DFT results

Q: What does r²SCAN + SOC give for hexagonal Ba3Pt2ZrO9 (P63/mmc)?
A: The r²SCAN energy gap with spin-orbit interaction is 2.22 eV.

Q: What does r²SCAN + SOC give for rhombohedral InGeSe (R-3m)?
A: The r²SCAN energy gap with spin-orbit interaction is 0.41 eV.

Q: What does r²SCAN + SOC give for orthorhombic KBi2CuS4 (Cmc21)?
A: The r²SCAN energy gap with spin-orbit interaction is 0.31 eV.

Q: What does r²SCAN + SOC give for triclinic RbSO4F (P-1)?
A: The r²SCAN energy gap with spin-orbit interaction is 3.53 eV.